Computed values

With transition-state theory on rev-vdW-DF2//r2SCAN+rVV10 (no better than guessing on published processes), we obtain for the initial uptake of RuO4 after the inhibitor bis(dimethylamino)dimethylsilane (100 Pa; a layer with a one-molecule gap in each cell wherever it stays) on bare TiN(100) versus amorphous Si3N4 with 4.3 NH2 and 4.3 NH per nm² (precursor at 10 Pa) (remark: this method missed its lab check on sticking probabilities; first steps on ideal surfaces, not a film's selectivity; one patch of a glass that a learned potential made; the limits are for a further step that takes 1 s or no time; the slab has a lower form; this approach missed its lab check on selectivity; uptake on TiN(100) is rough) a log₁₀ of uptake rate on TiN(100) over Si3N4 (lower limit, 350 °C) of 7.8 and an upper end of the estimated range of log10 of the TiN(100)-to-Si3N4 uptake rate ratio at 350 °C of 10.1. Calculations on the gas-phase dissociative electron attachment e⁻ + SiI(OMe) → Si(OMe) + I⁻ with B2GP-PLYP-D3(BJ)//ωB97X-D3(BJ) (remark: not checked against measurements) yield a reaction threshold energy from thermochemistry at 0 K of 0.23 eV.